Calculated properties

NaLiMg2F6 [No. 38] | PBEsol+D3(BJ) (remark: doubtful: it includes the strain energy of another functional's geometry) | formation energy per atom: -3.24 eV atom⁻¹
W2MoS4Se2, nanosheet | GGA-PBEsol | formation energy per atom: -0.82 eV atom⁻¹
antifluorite dilithium oxide | SevenNet-l3i5 (machine-learned potential) | formation energy per atom: -1.82 eV atom⁻¹; vs experiment: formation enthalpy -142.4 kcal/mol (fluorite type, 298 K)
Pd2GeSi [No. 31] | GGA-PBE (remark: doubtful: it includes the strain energy of another functional's geometry) | formation energy per atom: -0.47 eV atom⁻¹